SrMg6Sn2 (space group P4/mmm, tetragonal); DFT-r2SCAN; shear modulus: 25 GPa; Young modulus: 61 GPa
Ag2MgSiSeS3 (space group Cm, monoclinic); DFT-r2SCAN; B0: 60 GPa
Y2PtS (space group Cmcm, orthorhombic), neutral vacancy on the Pt sublattice, μ_Pt at the Pt-rich limit; DFT-r2SCAN; formation enthalpy: 2.69 eV
L12 Pt3Ag(110) surface (space group Pm-3m, cubic); r²SCAN+rVV10; E_surf: 2.04 J m⁻²
CeCu3Al2 (space group Cmmm); DFT-r2SCAN; crystal density: 6.53 g/cm^3; energy relative to competing phases: -9 meV/atom; cohesive energy per atom: 4.20 eV per atom; density of states at the Fermi level: 0.63 per eV per atom
double perovskite Ca2ScTaO6(010) surface; DFT-r2SCAN; E_surf: 1.42 J m⁻²
LaNiSi2(100) surface (space group Cmcm, orthorhombic), NM calculation; DFT-r2SCAN; workfunction: 3.76 eV
Cd3Ga2Te6 (space group C2); DFT-r2SCAN; magnetization M: 0.00 μB/atom
CsCl-type ScPd; r²SCAN+rVV10; crystal density: 7.11 g/cm^3; energy relative to competing phases: -69 meV/atom; cohesive energy per atom: 5.23 eV per atom; density of states at the Fermi level: 0.59 per eV per atom
SrMg24Zn7S32 (space group P-43m, cubic); r²SCANh; formation energy per atom: -1.53 eV per atom
La4Ni3O10 (space group Cmce), neutral O vacancy; DFT-r2SCAN; change in net magnetic moment per vacancy: 0.00 μB
wurtzite magnesium telluride; DFT-HSE06; calculated direct band gap: 3.36 eV [experiment: band gap = 3.49 eV (β, wurtzite, direct)]
Sc3C (space group R-3m, rhombohedral), NM calculation; r²SCAN+rVV10; cell volume per atom: 19.6 Å³ per atom
NbPt8(411) surface (space group I4/mmm, tetragonal); DFT-r2SCAN; workfunction: 5.28 eV
Y4Pt3Si (space group Pmm2); DFT-r2SCAN; formation energy per atom: -1.22 eV per atom
CsCl-type strontium telluride(221) surface; r²SCAN+rVV10 (remark: perhaps lowered by a distortion); E_surf: 0.51 J m⁻²
Ti3B2 (space group P4/mbm), (101) surface; DFT-r2SCAN; E_surf: 2.71 J m⁻²
Lu16Bi15AuO48 (space group R3, rhombohedral); DFT-r2SCAN; shear modulus: 26 GPa; Young modulus: 71 GPa
Ca2Sb2O5 (space group P21/m, monoclinic); DFT-HSE06; calculated bandgap: 2.84 eV
CdAl4Sb4S (space group R3m, rhombohedral); the study of doping limits (r²SCAN+rVV10, against HSE06's band edges); n-type doping limit below the CBM: 0.56 eV; E_pin(p-type) − E_VBM: 0.04 eV
FeGaAl (space group Pmmm), (010) surface; DFT-r2SCAN; E_ads(F) from r2SCAN: -1.221 eV
La4Zn2N(31-1) surface (space group C2/m, monoclinic); DFT-r2SCAN; E_surf: 0.73 J m⁻²
BaVO3 (space group P1, triclinic); r²SCAN+U; shear modulus: 71 GPa; Young modulus: 178 GPa
Hf3Be2B4(310) surface (space group C2/m, monoclinic); DFT-r2SCAN; workfunction: 4.15 eV